[r²SCAN+U] MgVSiO4 [P4122]: bulk modulus B = 196 GPa
[DFT-r2SCAN] Ca4YO5 [#87]: bulk modulus B = 125 GPa
[DFT-r2SCAN] LiVO3 [#14]: bulk modulus B = 46 GPa
[DFT-r2SCAN] LiCuFeSnS4 [Pm]: bulk modulus B = 42 GPa
[r²SCAN+rVV10] Na3TaO4 [#13]: bulk modulus B = 84 GPa
[r²SCAN+U] trirutile V2WO6: bulk modulus B = 226 GPa
[DFT-r2SCAN] Pt4InBi2Te [#187]: bulk modulus B = 122 GPa
[r²SCAN+rVV10] YBi2O4Cl [#123]: bulk modulus B = 83 GPa